Simulation summary

Within PBEsol+DMFT at 600 K with a fixed double counting, the Fe-Co-Ga compound Fe3Co3Ga2 (space group Pmmm) is found to have a DMFT magnetic-ion character of the band-edge states (lesser of the two edge values, 0 if there is no gap or a broad band defines it) of 0.00 % and an average long-lived magnetic moment of the Fe atoms from DMFT of 2.01 Bohr magnetons.

the Ti-Ir compound Ti4Ir3 (space group P-1) was studied in r2SCAN, where its mass density equals 12.20 g/cm^3, its E_hull (compound itself excluded from the hull) equals 22 meV atom⁻¹, its crystal binding energy relative to isolated atoms equals 6.59 eV/atom and its total density of states (TDOS) at EF equals 0.54 per eV per atom.

The (100) surface of LaBi2O4Br (space group P21/c) was studied in r2SCAN, where its VBM depth below vacuum equals 6.64 eV.

Within r2SCAN, the (011) surface of NbNiAl (space group Amm2) is found to have a specific surface energy of 2.42 J/m².

Within r2SCAN, the (100) surface of Ca3PCl3 (space group Pm-3m) is found to have a specific surface energy of 0.40 J/m².

Within r2SCAN, CaZr2Ir2 (space group I4/mmm) is found to have a net magnetic moment μ of 0.00 μB/atom.

The (001) face of La2Co2O3Te2 (space group I4/mmm) was studied in r2SCAN (remark: may be polar), where its specific surface energy equals 0.84 J/m².

Within r2SCAN, the (10-11) face of potassium sodium chloride K2NaCl3 (space group P-3m1) is found to have a specific surface energy of 0.26 J/m².

Within r2SCAN, the barium strontium oxide Ba3Sr4O7 (space group Immm) is found to have a G of 46 GPa and a Young's modulus of 116 GPa.

Within the relaxation of a second structure type (r²SCAN), TlI (space group Fm-3m) is found to have a change in DFT band gap on going to the zinc-blende structure of 0.48 eV and a ΔV/V_initial (initial phase → zinc blende) of 39.9 %.

BeGeN2 (space group Pna21) was studied in AFQMC on the volume (with the RPA's size correction), where its bulk modulus from auxiliary-field quantum Monte Carlo equals 202 GPa, its V_AFQMC equals 9.24 Å³/atom and its AFQMC volume correction equals 0.5 %.

Within r²SCAN+rVV10, In2TeS2 (space group Cc) is found to have an E_form of -0.59 eV/atom.

the Y-Mg-Cu compound YMgCu4 (space group F-43m) was studied in MS2, where its cell volume per atom equals 15.2 Å³/atom.

In the lab, CdS (hexagonal, P63mc) shows a shear modulus of 15 GPa (polycrystal, 293 K) and a Young's modulus of 42 GPa (polycrystal, 293 K). Within r²SCAN+rVV10, zinc-blende CdS is found to have a G of 16 GPa and a Young's modulus of 44 GPa.

Within optB86b-vdW, PdSe2I (space group Pmma) is found to have a mass density of 6.61 g/cm^3, an E_hull (compound itself excluded from the hull) of 26 meV atom⁻¹ and a total density of states (TDOS) at EF of 0.32 per eV per atom.

Li4Sn3V5O16 (space group P1) was studied in r²SCAN+U+rVV10, where its E_form equals -2.27 eV/atom.

Within HSE06, Hg2Cd3SeS4 (space group I-4m2) is found to have a theoretical direct band gap of 1.01 eV and a theoretical energy gap including spin-orbit interaction of 0.95 eV.

Within r2SCAN, the (20-1) face of yttrium platinum silicide Y2PtSi2 (space group C2/m) is found to have a work function Φ of 2.92 eV.

Within r2SCAN, SrRu2B2 (space group I4/mmm) is found to have a net magnetic moment μ of 0.00 μB/atom.

Within HSE06, the lead magnesium chloride PbMg2Cl6 (space group P-31m) is found to have a theoretical direct band gap of 5.27 eV and a theoretical energy gap including spin-orbit interaction of 4.21 eV.

LiSnVO4 (space group Imma) was studied in r²SCAN+U+rVV10, where its mass density equals 5.00 g/cm^3 and its E_hull (compound itself excluded from the hull) equals 41 meV atom⁻¹.

In the lab, MnF2 (P42/mnm) shows a density of 3.891 g/cm³ (298 K). Within r²SCAN+U, rutile MnF2 is found to have a mass density of 3.89 g/cm^3 and an E_hull (compound itself excluded from the hull) of -209 meV atom⁻¹.

The (11-21) face of Th-Fe-Co compound ThFeCo4 (space group P-6m2) was studied in r2SCAN, where its specific surface energy equals 1.93 J/m².

the barium manganese selenide BaMnSe3 (space group C2/c) was studied in r²SCAN+rVV10, where its E_form equals -1.36 eV/atom.